When O vacancy in the vicinity of the a-InGaZnO₄/a-SiO₂ interface (model no. 2) (0.4 Å into the amorphous SiO2 from interface 1, at a site bonded to 2 In + 1 Si, Fermi level at the VBM of amorphous InGaZnO4, against O2 molecules) is calculated with HSE (remark: one site in one model; includes a wider rearrangement of the stack; not checked against measurements), the formation energy (charge +2) is 0.60 eV, the formation energy (charge +1) is 2.31 eV and the formation energy (charge 0) is 3.70 eV.
We ran HSE on interstitial H near the interface of HfO2/SiO2 on Si(110) (2.7 Å into the amorphous SiO2 from interface 3, the second interface of SiO2 with HfO2, bonded to 1 O at charge +1, bonded to 1 Hf at charge -1, Fermi level at the VBM of Si, against H2 molecules) (remark: one site in one model; its depth differs with its charge; not checked against measurements) and found that its formation energy (charge +1) is 0.12 eV and its formation energy (charge -1) is 2.26 eV.
When star-C4 adsorbed on Rh(211) (star-C4: three bare carbon atoms around a fourth) is calculated with optB88-vdW//rev-vdW-DF2 (remark: the same calculation in rev-vdW-DF2 missed its lab check), the formation energy (against CH4(g) and H2(g)) is 6.77 eV.
When interstitial O in non-crystalline In-Zn oxide of metal ratio In:Zn = 1:2 (at a site where it rests at charge 0 as a peroxide ion, with O bonded to In at 2.23 Å, In at 2.32 Å, and O bonded to In at 2.19 Å, In at 2.29 Å, In at 2.41 Å, Fermi level at the conduction band minimum, against ½O2) is calculated with HISS (remark: a learned potential made the glass; not checked against measurements, and a related check on crystals missed; one site in one model), the formation energy (charge 0) is 0.71 eV and the formation energy (charge -2) is -1.50 eV.
When adsorbed CCO on Ir(111) is calculated with optB88-vdW//rev-vdW-DF2 (remark: the same calculation in rev-vdW-DF2 missed its lab check), the formation energy (against CH4(g), H2O(g) and H2(g)) is 2.69 eV.
We ran rev-vdW-DF2 on HfNI₂ on the Hf/N-terminated (100) surface of HfN (remark: this method missed its lab check; the program warned about an electronic state) and found that its formation energy (against Hf(s), HI(g), NH3(g) and H2(g)) is -5.50 eV.
We ran r²SCAN on V_O containing one H in amorphous In_1Ga_1Zn_4O_x (mean over sites, Fermi level at the conduction band minimum, against ½O2 and ½H2) (remark: a learned potential made the glass; not checked against measurements) and found that its formation energy (charge +1) is 3.07 eV.
We ran optB86b-vdW on r2SCAN geometries on a neutral vacant Ta site (Va_Ta) in tantalum carbide Ta₂C (P-3m1, No. 164) (rich limits set by the pure elements or spontaneous vacancies, ignoring other compounds) (remark: not checked against measurements) and found that its formation energy (Ta-rich) is 5.49 eV and its formation energy (C-rich) is 4.50 eV.